Calculated properties

crystal; space group; case; theory; remark; result
clean Mo(110) surface; -; "surface Mo atom (bonded to 10 Mo, and to C and S of the adsorbate; 0.1 Å above the adsorbate-free surface's top heavy atom) beside reacted COS (split into CO (on Mo) and S (on Mo)), coverage 0.89 per nm²"; PBEsol ΔSCF on r2SCAN+rVV10 geometries; "its lab check passed, but had no case like this; other products may be lower"; "Fermi-referenced Mo 3d5/2 XPS binding energy calibrated to a single measured peak 227.87 eV; ΔBE(Mo 3d5/2) vs. the substrate peak -0.03 eV"
bare CoSi2(111) slab whose topmost trilayer is Si–Co–Si; -; "C atom (in CF; bonded to F, and to 2 Si and 2 Co of the surface) of reacted CF2 (split into CF (on Co and Si) and F (on Si)), coverage 0.91 per nm²"; RPBE ΔSCF on r2SCAN+rVV10 geometries; "its lab check passed, but had no case like this; other products may be lower"; Fermi-referenced C 1s XPS binding energy calibrated to a single measured peak 284.69 eV
butanal adsorbed on diamond(100)-(2×1), with one H on each dimer atom; -; coverage 0.99 per nm², intact; rev-vdW-DF2//r2SCAN+rVV10; not checked against measurements; E_slab+ads − E_slab − E_ads,free -0.35 eV
the gas-phase dissociative ionization e⁻ + Hf(SiMe3)(OMe)3 → Hf(SiMe3)(OMe)2⁺ + OCH3 + 2 e⁻; -; -; PBE0-D3(BJ)//ωB97X-D3(BJ); not checked against measurements; 0 K thermochemical limit for the reaction 10.88 eV
first transition state in the aqueous cleavage of the Ga-O bond of Ga(OH)2(H2O)-OIn(OH)2(H2O) (a cluster model of an oxide of In, Ga, Zn or Sn, such as IGZO or ITO) by F⁻; -; "3 further explicit waters, etchant at 1 mol/L, a path on which the metal first binds the new group; at this point: Ga-F forms"; B3LYP-D4/C-PCM; -; "internuclear distance of the scissile Ga–O bond to the leaving group 1.922 angstrom; imag. freq. (abs. value) 83 cm-1; r(Ga–F, forming) 2.617 angstrom; attack angle relative to the bond to the leaving group 79 °"
quartz (silica); P3221, no. 154; complex formed by a Hf dopant on a Si site and a F interstitial defect, charge -1, atom: O with 1 Si at 1.58 Å and 1 Hf at 1.97 Å, 2.0 Å from the defect; r2SCAN ΔSCF; such values missed their lab check; "binding-energy shift of the O 1s photoemission peak from its position in the defect-free material -2.54 eV; O 1s initial-state CLS vs. defect-free bulk -2.04 eV; screening contribution to the O 1s binding-energy shift with respect to the pristine crystal -0.50 eV"
tetragonal (P4mm) BaTiO3(001) sandwiched between SrO-terminated SrRuO3(001) electrodes under short-circuit conditions; -; 13 cation planes thick, ending in TiO2, cubic perovskite SrRuO3 strained to fit the film, abrupt single-domain model; r2SCAN+rVV10; not checked against measurements; "electrode ε2 (lower principal value, matched to film, tensile +) 1.2 %; higher principal misfit strain in the electrode fitted to the film (+ tensile, − compressive) 1.2 %"
polar orthorhombic (Pca21) HfO2; -; (011) film at +3% biaxial strain, single domain, axis 1 the long one and 3 along the polarization as counted from fluorite; GGA-PBEsol; not checked against measurements; "stiffness coefficient C44 84 GPa; stiffness coefficient C55 54 GPa; stiffness coefficient C66 108 GPa"
beta-Ga2O3; C2/m; Ni on Ga's site, charge -1, spin 1, on the Ga site with 6 O at a mean 2.00 Å, about Cs symmetry, nucleus: O with 3 Ga at 1.84 to 2.03 Å and 1 Ni at 2.13 Å, 2.13 Å from the atom with the most spin, mean of 2 alike; r2SCAN on HSE06 geometries; in a test radical the isotropic part was over 25% off the all-electron value; "Fermi contact hyperfine coupling a_iso of ¹⁷O -21.1 MHz; ¹⁷O anisotropic HFCC A_aniso (A∥ = A_iso + 2A_aniso) -4.41 MHz"
wurtzite beryllium oxide; -; N dopant on an O site; HSE; -; "nearest-neighbor N-Be distance (charge state +1) 1.70 angstrom; distance of the N atom from the lattice site, charge +1 0.19 angstrom; nearest-neighbor N-Be distance (charge state 0) 1.65 angstrom; distance of the N atom from the lattice site, charge 0 0.13 angstrom; nearest-neighbor N-Be distance (charge state -1) 1.59 angstrom; distance of the N atom from the lattice site, charge -1 0.01 angstrom"
the gas-phase dissociative ionization e⁻ + MoO(acac) → MoO + acac⁺ (rearranged) + 2 e⁻; -; acac: acetylacetonato; r2SCAN-D4//ωB97X-D3(BJ); "not checked against measurements; a ground state's spin is unsure"; 0 K thermochemical limit for the reaction 13.45 eV
indium nitride (InN); P63mc, no. 186; substitutional As solute on the In site at the (0001) deformation fault (I2), charge 0; PBEsol on r2SCAN geometries; "not checked against measurements; the reference site may not be converged; the charge may not stay on the guest"; "segregation energy at the site closest to the fault plane (negative = bound) -0.016 eV; segregation energy at the lowest-energy site near the fault (negative = bound) -0.111 eV"
product complex of the gas-phase protolysis Al(N(CH3)2)3 + HCOOH → Al(N(CH3)2)2(HCOO) + HN(CH3)2; -; singlet; PW6B95-D3(BJ)//ωB97X-D3(BJ); not checked against measurements; H(298 K) − ΣH(free reactants, 298 K) -206.6 kJ mol⁻¹
the reaction IrO(hfac)* → IrO* + hfac* on Ir(211); -; hfac: hexafluoroacetylacetonate; harmonic transition-state theory on rev-vdW-DF2; "this method missed its lab check on barriers; the saddle is mainly another motion than the bond's breaking"; "log10 k_fwd (s⁻¹) at 200 °C 7.1; log10 k_fwd (s⁻¹) at 300 °C 8.1; log10 k_fwd (s⁻¹) at 400 °C 8.9; log10 of the site-normalized backward rate constant in s⁻¹ at unit coverages, 300 °C 1.8"
InGaZnO4 (amorphous, low density, 5.53 g/cm³); -; "O atom (bonded to 3 Ga; 3.06 Å from the defect) at an O vacancy (charge 0; the missing O was bonded to 1 In, 1 Ga and 2 Zn; nearest metals In at 1.9 Å, Zn at 2.0 Å, Zn at 2.2 Å, Ga at 2.3 Å and Zn at 3.6 Å)"; LAK on r2SCAN geometries; "such values missed their lab check; a learned potential made the glass"; ¹⁷O quadrupolar coupling constant C_Q 5.01 MHz
amorphous In-Ga-Zn-O (In:Ga:Zn = 3:1:2); -; "In atom (with a share of the trapped electrons; neighbours O at 2.13, 2.13, 2.22, 2.52 and 2.63 Å; nearest metal In at 3.15 Å; 1.77 Å from the defect) at an O vacancy (charge 0; the missing O was bonded to 3 In; nearest metals In at 1.8 Å, In at 1.8 Å, In at 2.1 Å, Ga at 3.6 Å and Zn at 3.7 Å)"; r²SCAN; a learned potential made the glass; Δns in the atomic sphere relative to the same atom without the defect 0.09